Calculated properties

With PET-MAD-S 1.6 (machine-learned potential), we obtain for MnNi2Ge2 (space group Cmcm) (under biaxial strain of -3% in the (100) plane) (remark: doubtful) an E(ε) − E(0) of 9.220 meV per atom and an avg. in-plane stress (+ = tension) of -3.197 GPa.
Calculations on cubic GaSb (under biaxial strain of -2% in the (001) plane) with LDA yield an E(ε) − E(0) of 6.494 meV per atom and an avg. in-plane stress (+ = tension) of -1.919 GPa.
With PET-OMAD-S (machine-learned potential), we obtain for NbW2MoSi8 (space group P2/m) (+0.5% biaxial strain in the (010) plane) an E(ε) − E(0) of 0.816 meV per atom and an avg. in-plane stress (+ = tension) of 1.996 GPa.
Calculations on cubic K3Bi (space group Fm-3m) (+2% uniaxial strain along [110]) with SevenNet-l3i5+D3(BJ) (machine-learned potential) yield an E(ε) − E(0) of 0.569 meV per atom and an axial stress under uniaxial loading (tensile positive) of 0.244 GPa.
With PET-OMat-S (machine-learned potential), we obtain for beta-BeO (biaxially strained by +2% in the (001) plane, cell otherwise fixed) an E(ε) − E(0) of 8.196 meV per atom and an avg. in-plane stress (+ = tension) of 8.661 GPa.
With GFN1-xTB (tight binding), we obtain for In3GaN4 (space group P3m1) (+2% biaxial strain in the (0001) plane, other dimensions held) an E(ε) − E(0) of 6.998 meV per atom and an avg. in-plane stress (+ = tension) of 3.316 GPa.
With PBEsol, we obtain for 2H-AuAlO2 (biaxially strained by +1% in the (0001) plane, cell otherwise fixed) an E(ε) − E(0) of 2.480 meV per atom, an avg. in-plane stress (+ = tension) of 3.968 GPa and a directionally averaged hole effective mass (harmonic mean) of 1.464 mₑ.
With PBE, we obtain for CuAlTi2O6 (space group R3) (-3% uniaxial deformation along [1-100], cell otherwise fixed) an E(ε) − E(0) of 9.695 meV per atom and an axial stress under uniaxial loading (tensile positive) of -10.54 GPa.
Calculations on ordered PdNiGe0.5Si1.5 (space group Pm) (under biaxial strain of -2.4% in the (010) plane) with PBE (remark: doubtful) yield an E(ε) − E(0) of 4.596 meV per atom.
With r²SCAN, we obtain for PbSc2B2O7 (space group R32) (-2% axial strain in the [0001] direction) an E(ε) − E(0) of 1.505 meV per atom and an axial stress under uniaxial loading (tensile positive) of -1.312 GPa.
With PBE, we obtain for ZnGeN2 (space group R3m) (-1% uniaxial strain along [0001]) an E(ε) − E(0) of 0.944 meV per atom and an axial stress under uniaxial loading (tensile positive) of -2.623 GPa.
With RPBE, we obtain for cubic double perovskite Sr2GaSbO6 (under biaxial strain of +1% in the (110) plane) an E(ε) − E(0) of 2.128 meV per atom and an avg. in-plane stress (+ = tension) of 2.541 GPa.